First-principles data

Q: What does transition-state theory on r2SCAN+rVV10 (no better than guessing on published processes) give for the initial uptake of methoxo(methyl)bis(methylcyclopentadienyl)hafnium with no inhibitor on TiN(111), with a full layer of O in the places of the next N, and H on one O in three versus amorphous SiO2 with 4.1 OH per nm² (precursor at 10 Pa) (remark: this method missed its lab check on sticking probabilities; first steps on ideal surfaces, not a film's selectivity; one patch of a glass that a learned potential made; the reference surface relaxed to a lower form; the slab has a lower form; this approach missed its lab check on selectivity; uptake on oxidised TiN may be too low)?
A: The log₁₀ of the uptake selectivity ratio, oxidized TiN over SiO2, at 150 °C is -4.3, the log₁₀ of the uptake selectivity ratio, oxidized TiN over SiO2, at 250 °C is -4.2 and the log₁₀ of the uptake selectivity ratio, oxidized TiN over SiO2, at 350 °C is -3.6.